First-principles data

Compound  Symmetry  Theory  Remark  ΔE_mix vs. Cm Ta3Nb3AsP5 and Cm Ta3V3AsP5 [meV per atom]
Ta3Nb2VAsP5  Cm  GGA-PBE  doubtful: it includes the strain energy of another functional's geometry  0.870